Calculated properties

Within r2SCAN+rVV10, the SnWO4(010) [Pnna]/Rb2O(111) [Fm-3m] interface is found to have a separation work of 1.05 J/m² and a shortest nearest-neighbor distance across the interface of 2.00 angstrom.

Within r2SCAN+rVV10, BaO-ended cubic perovskite-type BaTiO3(001) with a Fe(110) overlayer (remark: this method failed a lab check: a work of adhesion's change between two substrates) is found to have an ideal work of separation (W_sep) of 0.65 J/m², a min(W_sep, 2γ_metal) of 0.65 J/m² and a wetting angle θ of 140 °.

Within r2SCAN+rVV10, the AgI(100) [F-43m]/CdTe(100) [F-43m] interface, lattice match 2 is found to have a separation work of 0.99 J/m², a distance between the closest film and substrate atoms of 2.72 angstrom and an interface dipole of 0.36 eV.

Within r2SCAN+rVV10, the Ta(110) [Im-3m]/BAs(110) [F-43m] interface (remark: this method failed a lab check: work of separation) is found to have a separation work of 4.09 J/m².

the SrZrO3(110) [Pm-3m]/SnSe(100) [Pnma] interface was studied in r2SCAN+rVV10, where its separation work equals 0.62 J/m², its shortest nearest-neighbor distance across the interface equals 2.14 angstrom and its interface dipole equals -0.58 eV.

Within r2SCAN+rVV10, the CaTe(100) [Fm-3m]/KNO3(11-20) [R3m] interface is found to have a separation work of 0.44 J/m², a shortest nearest-neighbor distance across the interface of 2.34 angstrom and an interface dipole of 0.85 eV.

the In2Si2O7(110) [C2/m]/CaF2(111) [Fm-3m] interface was studied in r2SCAN+rVV10, where its separation work equals 1.06 J/m², its shortest nearest-neighbor distance across the interface equals 2.14 angstrom and its interface dipole equals 0.76 eV.

Within r2SCAN+rVV10, the TiO2(101) [I41/amd]/InAs(110) [F-43m] interface is found to have a separation work of 0.21 J/m², a shortest nearest-neighbor distance across the interface of 1.85 angstrom and an interface dipole of 0.41 eV.

Cu(111) on Si-ended RuSi(111) (caesium chloride structure) was studied in r2SCAN+rVV10, where its ideal work of separation (W_sep) equals 2.94 J/m², its min(W_sep, 2γ_metal) equals 2.94 J/m², its wetting angle θ equals 54 ° and its vertical distance across the interface equals 1.80 angstrom.

Within r2SCAN+rVV10, the MnIr(110) [P4/mmm]/Ni3Si(110) [Pm-3m] interface is found to have a separation work of 4.65 J/m², a shortest nearest-neighbor distance across the interface of 2.35 angstrom and a contact potential difference (CPD) of 0.50 eV.

Within r2SCAN+rVV10, R-3 BaSnF6(01-12) on P63/mmc BaAgP(10-12) is found to have a separation work of 1.08 J/m², a shortest nearest-neighbor distance across the interface of 2.45 angstrom and an interface dipole of 0.69 eV.

Within r2SCAN+rVV10, the PtTe(0001) [R-3m]/LiZn(111) [Fd-3m] interface is found to have a separation work of 0.91 J/m², a shortest nearest-neighbor distance across the interface of 2.53 angstrom and a contact potential difference (CPD) of 1.66 eV.

Within r2SCAN+rVV10, the V2Se9(110) [C2/c]/BaTiO3(100) [Amm2] interface is found to have a separation work of 0.37 J/m², a shortest nearest-neighbor distance across the interface of 2.64 angstrom and an interface dipole of -0.39 eV.

Within r2SCAN+rVV10, the NdSb(100) [Fm-3m]/MoS2(0001) [R3m] interface (remark: this method failed a lab check: work of separation) is found to have a separation work of 0.46 J/m².

the Pt2Te3(0001) [R-3m]/AgInS2(101) [I-42d] interface was studied in r2SCAN+rVV10 (remark: this method failed a lab check: work of separation), where its separation work equals 0.34 J/m².

W-ended CuAl2-type W2B(001) with a Sn(100) overlayer was studied in r2SCAN+rVV10, where its ideal work of separation (W_sep) equals 3.27 J/m², its min(W_sep, 2γ_metal) equals 1.19 J/m², its wetting angle θ equals 0 ° and its vertical distance across the interface equals 2.23 angstrom.